Calculated properties

GGA-PBEsol predicts that neutral lead on the selenium site (Pb_Se) (site 2 of 2) in Pb7Se4Te3 [Immm] (28-atom supercell, elemental reference states) has a ΔE_f of 2.53 eV.